Simulation summary

- otherwise H-covered Si(001) with a (2×1) reconstruction, reaction H2O(g) → OH* + H* (dissociative adsorption) at the two atoms of one dimer (bare Si and bare Si), cell cross-section 2.36 nm² parallel to the surface: transition-state theory on HSE06-D3(BJ)//r2SCAN+rVV10 with a CCSD(T) cluster correction (remark: r2SCAN+rVV10 missed its lab check on barriers) log10 of the rate constant of crossing the barrier in s⁻¹ (from the adsorbed state, 800 °C) 11.4, log10 of the rate constant of crossing the barrier in s⁻¹ (from the adsorbed state, 1000 °C) 11.6
- H-covered Si(001)-2×1, with its top two layers of Ge, reaction H* + H* → H2(g) (recombinative desorption) with one atom from each of two neighbouring top atoms that aren't dimerised (GeH-H and GeH-H), cell cross-section 2.36 nm² parallel to the surface: transition-state theory on r2SCAN+rVV10 (remark: this method missed its lab check on barriers; a lower path may exist) log10 of the rate constant of crossing the barrier in s⁻¹ (400 °C) -1.9, log10 of the rate constant of crossing the barrier in s⁻¹ (600 °C) 1.9, log10 of the rate constant of crossing the barrier in s⁻¹ (800 °C) 4.3, log10 of the rate constant of crossing the barrier in s⁻¹ (1000 °C) 5.9
- amorphous SiO2 with 4.1×10¹⁴ OH/cm², reaction O-H* + Si2H6 → O-SiH3* + SiH4 (first ligand exchange), cell cross-section 1.45 nm² parallel to the surface: transition-state theory on HSE06-D3(BJ)//r2SCAN+rVV10 (remark: r2SCAN+rVV10 missed its lab check on barriers; one patch of a glass that a learned potential made) log10 of the rate constant of crossing the barrier in s⁻¹ (from the adsorbed state, 300 °C) -4.6, log10 of the rate constant of crossing the barrier in s⁻¹ (from the adsorbed state, 400 °C) -2.3